Simulation summary

Formula; Symmetry; Case; Functional; Result
K2BrCl; I41/amd; -; HSEsol; atomic volume 33 Å3/atom
CoAlCrO4; Imma; -; r2SCAN+U; "ρ 4.81 g/cc; E_compound − E_competing phases 0 meV atom⁻¹"
Ba2Cu2ThO6; I4/mmm; -; DFT (r2SCAN); atomic volume 15 Å3/atom
YOCl; I4/mmm; -; optB86b-vdW; "ρ 3.69 g/cc; E_compound − E_competing phases 61 meV atom⁻¹"
ScNbOs2; Fm-3m; (111) surface; DFT (r2SCAN); surface energy per unit area 3.1 J m-2
K2HfCl6; R-3; -; G₀W₀@r2SCAN, before the exciton; computed G₀W₀ quasiparticle gap (excitonic effects neglected) 7.41 eV
LiSnSe2; R-3m; -; r2SCAN+rVV10; net magnetic moment μ 0.0 μB/atom
perovskite NaMnF3; -; -; r2SCAN+U+rVV10; net magnetic moment μ 0.0 μB/atom
CaMgCo2O6; C2/c; -; DFT (r2SCAN); heat of formation -1.9 eV/atom
K2NbVN4; Pmma; -; r2SCAN+rVV10; heat of formation -1.0 eV/atom
Mg2O(OH)2; P-3m1; -; hybrid DFT (HSE06); computed min. direct gap 5.90 eV
BaCd2P2; I4_1/amd; -; DFT-PBE; heat of formation -0.5 eV/atom
CoMn2O5(OH); Pmn2_1; -; r2SCAN+U; "transport spin polarization for the optimal current direction 0.0 %; maximum altermagnetic spin splitting 0.00 eV; average altermagnetic (AM) splitting of opposite-spin bands 0.000 eV; energy gain of the most stable altermagnetic configuration over the lowest non-altermagnetic one -15.3 meV per magnetic atom"
Re2O5(OH); Amm2; -; DFT (r2SCAN); "G 107.5 GPa; Young's modulus 258 GPa"
Be2Cr3F13; R-3m; -; r2SCAN+U; "ρ 2.03 g/cc; E_compound − E_competing phases 29 meV atom⁻¹"
AgAu2Zn; Pmmn; -; DFT (r2SCAN); bulk modulus K 131 GPa